[r2SCAN on r2SCAN+rVV10 geometries] 2H-WSe2 (P63/mmc) with As on 1.56% of the Se sites (5.0×10²⁰ cm⁻³), bulk layered crystal, periodic array of neutral dopants, at the undoped r2SCAN+rVV10 lattice, no spin-orbit coupling (remark: not checked against measurements): shift of the valence band edge on doping (aligned at the host's cores) = 0.058 eV, spectral weight kept by the valence band edge = 96 %, share of the valence band edge on As = 2.0 %, shift of the conduction band edge on doping (aligned at the host's cores) = 0.021 eV, spectral weight kept by the conduction band edge = 99 %, share of the conduction band edge on As = 0.2 %
[TASK on r2SCAN geometries] Tl-doped β-Ga2O3 (C2/m, 8.33% of Ga sites substituted, 3.2×10²¹ cm⁻³), periodic array of neutral dopants, site beside 6 O, at the undoped r2SCAN lattice, site symmetry m, no spin-orbit coupling (remark: not checked against measurements): shift of the valence band edge on doping (aligned at the host's cores) = 0.000 eV, spectral weight kept by the valence band edge = 74 %, share of the valence band edge on Tl = 2.5 %, shift of the conduction band edge on doping (aligned at the host's cores) = -0.495 eV, spectral weight kept by the conduction band edge = 88 %, share of the conduction band edge on Tl = 23 %
[LAK on r2SCAN geometries] SiGe (F-43m) with In on 3.7% of the Si sites (8.7×10²⁰ cm⁻³), ordered alloy, periodic array of neutral dopants, at the undoped r2SCAN lattice, no spin-orbit coupling (remark: not checked against measurements): shift of the valence band edge on doping (aligned at the host's cores) = 0.280 eV, spectral weight kept by the valence band edge = 76 %, share of the valence band edge on In = 9.7 %, shift of the conduction band edge on doping (aligned at the host's cores) = 0.055 eV, spectral weight kept by the conduction band edge = 97 %, share of the conduction band edge on In = 1.4 %
[LAK on r2SCAN geometries] GaN (P63mc) with Si on 2.78% of the Ga sites (1.2×10²¹ cm⁻³), periodic array of neutral dopants, at the undoped r2SCAN lattice, no spin-orbit coupling (remark: not checked against measurements): shift of the valence band edge on doping (aligned at the host's cores) = -0.046 eV, spectral weight kept by the valence band edge = 93 %, share of the valence band edge on Si = 0.2 %, shift of the conduction band edge on doping (aligned at the host's cores) = -0.070 eV, spectral weight kept by the conduction band edge = 99 %, share of the conduction band edge on Si = 0.9 %
[TASK on r2SCAN geometries] ZnO:I (P63mc, [I] = 2.6×10²¹ cm⁻³, 6.25% of O sites), periodic array of neutral dopants, at the undoped r2SCAN lattice, no spin-orbit coupling (remark: not checked against measurements): shift of the valence band edge on doping (aligned at the host's cores) = 0.119 eV, spectral weight kept by the valence band edge = 65 %, share of the valence band edge on I = 15 %, shift of the conduction band edge on doping (aligned at the host's cores) = -0.190 eV, spectral weight kept by the conduction band edge = 82 %, share of the conduction band edge on I = 1.5 %
[TASK on r2SCAN geometries] O-doped InP (F-43m, 7.3×10²⁰ cm⁻³, 3.7% of P sites substituted), periodic array of neutral dopants, at the undoped r2SCAN+rVV10 lattice, no spin-orbit coupling (remark: not checked against measurements; its carriers are neither clearly free nor bound): shift of the valence band edge on doping (aligned at the host's cores) = -0.062 eV, spectral weight kept by the valence band edge = 93 %, share of the valence band edge on O = 0.8 %
[DFT (r2SCAN)] Sn-doped InP (F-43m, 6.1×10²⁰ cm⁻³, 3.12% of In sites substituted), periodic array of neutral dopants, at the undoped r2SCAN+rVV10 lattice, no spin-orbit coupling (remark: not checked against measurements): shift of the valence band edge on doping (aligned at the host's cores) = -0.036 eV, spectral weight kept by the valence band edge = 100 %, share of the valence band edge on Sn = 0.5 %, shift of the conduction band edge on doping (aligned at the host's cores) = -0.116 eV, spectral weight kept by the conduction band edge = 91 %, share of the conduction band edge on Sn = 4.7 %
[DFT (r2SCAN)] Al-doped β-Ga2O3 (C2/m, 8.33% of Ga sites substituted, 3.2×10²¹ cm⁻³), periodic array of neutral dopants, site beside 6 O, at the undoped r2SCAN lattice, site symmetry m, no spin-orbit coupling (remark: not checked against measurements; another form is close in energy, and other methods may prefer it): shift of the valence band edge on doping (aligned at the host's cores) = 0.040 eV, spectral weight kept by the valence band edge = 98 %, share of the valence band edge on Al = 0.1 %, shift of the conduction band edge on doping (aligned at the host's cores) = 0.095 eV, spectral weight kept by the conduction band edge = 99 %, share of the conduction band edge on Al = 2.0 %
[DFT (r2SCAN)] c-Ge (Fd-3m) containing 1.4×10²¹ B atoms per cm³ on lattice sites (3.12 at.%), periodic array of neutral dopants, at the undoped r2SCAN lattice, no spin-orbit coupling, conduction band edge taken at L (remark: not checked against measurements): shift of the valence band edge on doping (aligned at the host's cores) = 0.090 eV, spectral weight kept by the valence band edge = 98 %, share of the valence band edge on B = 2.7 %, shift of the conduction band edge on doping (aligned at the host's cores) = 0.034 eV, spectral weight kept by the conduction band edge = 97 %, share of the conduction band edge on B = 2.2 %
[TASK on r2SCAN geometries] germanium-doped R3m InGaZnO4 with a dopant concentration of 3.1×10²¹ cm⁻³ (25% of the gallium sites), crystal with Ga and Zn in separate layers, periodic array of neutral dopants, at the undoped r2SCAN lattice, no spin-orbit coupling (remark: not checked against measurements): shift of the valence band edge on doping (aligned at the host's cores) = -0.136 eV, spectral weight kept by the valence band edge = 99 %, share of the valence band edge on Ge = 0.1 %, shift of the conduction band edge on doping (aligned at the host's cores) = -0.413 eV, spectral weight kept by the conduction band edge = 96 %, share of the conduction band edge on Ge = 9.5 %
[TASK on r2SCAN geometries] Sn-doped Si (Fd-3m, 9.2×10²⁰ cm⁻³, 1.85 at.% substitutional Sn), periodic array of neutral dopants, at the undoped r2SCAN lattice, no spin-orbit coupling (remark: not checked against measurements): shift of the valence band edge on doping (aligned at the host's cores) = 0.065 eV, spectral weight kept by the valence band edge = 96 %, share of the valence band edge on Sn = 6.6 %, shift of the conduction band edge on doping (aligned at the host's cores) = 0.001 eV, spectral weight kept by the conduction band edge = 99 %, share of the conduction band edge on Sn = 2.4 %
[TASK on r2SCAN geometries] Al-doped Ge (Fd-3m, 8.1×10²⁰ cm⁻³, 1.85 at.% substitutional Al), periodic array of neutral dopants, at the undoped r2SCAN lattice, no spin-orbit coupling, conduction band edge taken at L (remark: not checked against measurements): shift of the valence band edge on doping (aligned at the host's cores) = 0.095 eV, spectral weight kept by the valence band edge = 97 %, share of the valence band edge on Al = 1.6 %, shift of the conduction band edge on doping (aligned at the host's cores) = 0.083 eV, spectral weight kept by the conduction band edge = 96 %, share of the conduction band edge on Al = 0.4 %
[LAK on r2SCAN geometries] hexagonal SiC (4H, P6₃mc) containing 7.6×10²⁰ Ge atoms/cm³ in place of 1.56% of the Si atoms, periodic array of neutral dopants, site beside 4 C (hexagonal), at the undoped r2SCAN lattice, site symmetry 3m, no spin-orbit coupling (remark: not checked against measurements; another form is close in energy, and other methods may prefer it): shift of the valence band edge on doping (aligned at the host's cores) = 0.005 eV, spectral weight kept by the valence band edge = 99 %, share of the valence band edge on Ge = 0.7 %, shift of the conduction band edge on doping (aligned at the host's cores) = 0.011 eV, spectral weight kept by the conduction band edge = 99 %, share of the conduction band edge on Ge = 0.9 %
[DFT (r2SCAN)] GaN:Ge (P63mc, [Ge] = 1.2×10²¹ cm⁻³, 2.78% of Ga sites), periodic array of neutral dopants, at the undoped r2SCAN lattice, no spin-orbit coupling (remark: not checked against measurements): shift of the valence band edge on doping (aligned at the host's cores) = -0.045 eV, spectral weight kept by the valence band edge = 96 %, share of the valence band edge on Ge = 0.2 %, shift of the conduction band edge on doping (aligned at the host's cores) = -0.114 eV, spectral weight kept by the conduction band edge = 99 %, share of the conduction band edge on Ge = 2.3 %
[LAK on r2SCAN geometries] β-Ga2O3:H (C2/m, [H] = 9.5×10²⁰ cm⁻³, on 1.67% of O sites), periodic array of neutral dopants, site beside 3 Ga (1 of them tetrahedral), at the undoped r2SCAN lattice, site symmetry m, no spin-orbit coupling (remark: not checked against measurements; another form is close in energy, and other methods may prefer it): shift of the valence band edge on doping (aligned at the host's cores) = -0.026 eV, spectral weight kept by the valence band edge = 93 %, share of the valence band edge on H = 0.1 %, shift of the conduction band edge on doping (aligned at the host's cores) = 0.097 eV, spectral weight kept by the conduction band edge = 96 %, share of the conduction band edge on H = 1.1 %
[LAK on r2SCAN geometries] Bi-doped Ge (Fd-3m, 3.4×10²⁰ cm⁻³, 0.781 at.% substitutional Bi), periodic array of neutral dopants, at the undoped r2SCAN lattice, no spin-orbit coupling, conduction band edge taken at L (remark: not checked against measurements): shift of the valence band edge on doping (aligned at the host's cores) = -0.017 eV, spectral weight kept by the valence band edge = 100 %, share of the valence band edge on Bi = 1.1 %, shift of the conduction band edge on doping (aligned at the host's cores) = -0.050 eV, spectral weight kept by the conduction band edge = 95 %, share of the conduction band edge on Bi = 2.2 %